Computed values

At the r2SCAN+D3(BJ)+SOC level, the (0001) surface of D024 ZrPt3 [P63/mmc] (6.9 Å film) shows a density of states within about 0.2 eV of the Fermi energy of 0.643 states/eV per atom.
At the r2SCAN+SOC level, the (110) B19 IrW surface [Pmma] (8.2 Å film) shows a density of states within about 0.2 eV of the Fermi energy of 0.777 states/eV per atom.
According to DFT (PBEsol), the Ca-Rh-Al compound Ca₂RhAl [R3m] has a density of states within about 0.2 eV of the Fermi energy of 0.685 states/eV per atom.
According to hybrid DFT (HSE06), the (001) facet of Fe-Co-Ni compound FeCo₄Ni₄ [I4/mmm] (5.2 Å film) has a density of states within about 0.2 eV of the Fermi energy of 0.242 states/eV per atom, a DOS spin polarization near EF of 21.83 % and a maximum local spin moment of 3.424 μB.